Calculated properties

Task: estimate the DFT-PBEsol result for grain boundary diffusion of Ni along the Σ3(111)[1-10] symmetric tilt boundary of fcc Al (remark: the same calculation in r2SCAN missed its lab check).
Answer: energy of the segregated solute minus that at its most stable site in bulk Al 0.00 eV